Task: estimate the DFT-r2SCAN result for rhombohedral KLiGa₂H₈ [R3̄].
Answer: electrons per atom (filled shells, K 3p) 6.0, band centre from the valence band top (filled shells, K 3p) -12.09 eV, electrons per atom (filled shells, Ga 4s) 0.9, band centre from the valence band top (filled shells, Ga 4s) -5.58 eV, electrons per atom (filled shells, Ga 4p) 2.1 and band centre from the valence band top (filled shells, Ga 4p) -1.11 eV

Task: estimate the DFT-r2SCAN result for orthorhombic La₂NiAu [Pmc2₁].
Answer: electrons per atom (filled shells, La 5d) 2.3, band centre from the Fermi level (filled shells, La 5d) -1.95 eV, electrons per atom (filled shells, La 4f) 0.2, band centre from the Fermi level (filled shells, La 4f) -1.79 eV, electrons per atom (filled shells, Ni 3d) 8.9 and band centre from the Fermi level (filled shells, Ni 3d) -1.59 eV

Q: What does DFT-r2SCAN give for MgZrCuZn [F-43m]?
A: The electrons per atom (filled shells, Zr 4d) is 3.8, the band centre from the Fermi level (filled shells, Zr 4d) is -2.20 eV, the electrons per atom (filled shells, Cu 3d) is 9.7, the band centre from the Fermi level (filled shells, Cu 3d) is -3.44 eV, the electrons per atom (filled shells, Zn 3d) is 9.9 and the band centre from the Fermi level (filled shells, Zn 3d) is -7.67 eV.

Q: What does DFT-r2SCAN give for orthorhombic Ba₃CaBi₂O₉ [Immm]?
A: The electrons per atom (filled shells, O 2p) is 5.2 and the band centre from the valence band top (filled shells, O 2p) is -1.53 eV.

Q: What does DFT-r2SCAN give for monoclinic AuAsOS [P2₁]?
A: The electrons per atom (filled shells, Au 5d) is 9.6, the band centre from the valence band top (filled shells, Au 5d) is -2.87 eV, the electrons per atom (filled shells, As 4s) is 1.5, the band centre from the valence band top (filled shells, As 4s) is -8.54 eV, the electrons per atom (filled shells, As 4p) is 1.9 and the band centre from the valence band top (filled shells, As 4p) is -4.25 eV.

Q: What does DFT-r2SCAN give for hexagonal Ce₃Ni₁₃B₂ [P6/mmm]?
A: The electrons per atom (filled shells, Ce 5d) is 2.7, the band centre from the Fermi level (filled shells, Ce 5d) is -3.10 eV, the electrons per atom (filled shells, Ce 4f) is 1.0, the band centre from the Fermi level (filled shells, Ce 4f) is -1.22 eV, the electrons per atom (filled shells, Ni 3d) is 8.8 and the band centre from the Fermi level (filled shells, Ni 3d) is -2.13 eV.

Q: What does DFT-r2SCAN give for orthorhombic Sr₂Rh₅B₄ [Fmmm]?
A: The electrons per atom (filled shells, Rh 4d) is 8.3, the band centre from the Fermi level (filled shells, Rh 4d) is -3.03 eV, the electrons per atom (filled shells, B 2p) is 2.4 and the band centre from the Fermi level (filled shells, B 2p) is -3.68 eV.

Q: What does DFT-r2SCAN give for orthorhombic LaPt₂Ga₅ [Immm]?
A: The electrons per atom (filled shells, La 5d) is 2.0, the band centre from the Fermi level (filled shells, La 5d) is -2.92 eV, the electrons per atom (filled shells, La 4f) is 0.2, the band centre from the Fermi level (filled shells, La 4f) is -1.62 eV, the electrons per atom (filled shells, Pt 5d) is 8.9 and the band centre from the Fermi level (filled shells, Pt 5d) is -4.25 eV.

Task: estimate the DFT-r2SCAN result for rhombohedral TlBi₂ScO₆ [R3].
Answer: electrons per atom (filled shells, Bi 6p) 1.3, band centre from the valence band top (filled shells, Bi 6p) -3.35 eV, electrons per atom (filled shells, Sc 3d) 1.2, band centre from the valence band top (filled shells, Sc 3d) -2.59 eV, electrons per atom (filled shells, O 2p) 5.0 and band centre from the valence band top (filled shells, O 2p) -2.26 eV

Task: estimate the DFT-r2SCAN result for monoclinic Ca₅Ga₂Sn₅ [C2/m].
Answer: electrons per atom (filled shells, Ga 4s) 1.3, band centre from the Fermi level (filled shells, Ga 4s) -6.69 eV, electrons per atom (filled shells, Ga 4p) 2.4, band centre from the Fermi level (filled shells, Ga 4p) -3.23 eV, electrons per atom (filled shells, Sn 5s) 1.6 and band centre from the Fermi level (filled shells, Sn 5s) -7.15 eV

Q: What does r2SCAN+U give for trigonal CrPaZrO₆ [P3̄1c]?
A: The electrons per atom (filled shells, Cr 3d) is 4.0, the band centre from the valence band top (filled shells, Cr 3d) is -2.20 eV, the electrons per atom (filled shells, Pa 6d) is 1.5, the band centre from the valence band top (filled shells, Pa 6d) is -3.71 eV, the electrons per atom (filled shells, Pa 5f) is 1.5 and the band centre from the valence band top (filled shells, Pa 5f) is -2.18 eV.

Q: What does DFT-r2SCAN give for LiAmF4 [I41/a]?
A: The electrons per atom (filled shells, Am 6d) is 0.9, the band centre from the valence band top (filled shells, Am 6d) is -5.57 eV, the electrons per atom (filled shells, Am 5f) is 6.2, the band centre from the valence band top (filled shells, Am 5f) is -0.35 eV, the electrons per atom (filled shells, F 2p) is 5.6 and the band centre from the valence band top (filled shells, F 2p) is -4.81 eV.